LDA gives a substitutional Ru impurity at the Ir site in NaBaIrH$_6$ [F$\bar{4}$3m] (1 in 4) a total spin magnetic moment of the cell of 1 Bohr magnetons and a maximum site-projected spin moment of 0.852 Bohr magnetons.

PBEsol predicts that a substitutional Sb impurity at the Si site (site 2 of 2) in ordered Mg$_{0.5}$Hg$_{0.5}$SiAs$_2$ [I$\bar{4}$] (1 in 16) has a theoretical largest energy gap near the Fermi level of 0.477 eV and a theoretical energy gap between occupied and unoccupied states of 0.000 eV.

r²SCAN predicts that a neutral Cs vacancy (site 2 of 2) in Cs$_3$As$_2$Cl$_9$ [P$\bar{3}$m1] (28-atom cell) has an avg. 1NN radial relaxation around the defect (+ outward, − inward) of 0.021 Å and a maximum atomic displacement in the host lattice of 0.198 Å.

r²SCAN gives a neutral I vacancy (4-fold site) in alpha-Cs$_2$CdI$_4$ [P2$_1$/m] (28-atom cell) a total spin magnetic moment of the cell of 1 Bohr magnetons and a maximum site-projected spin moment of 0.312 Bohr magnetons.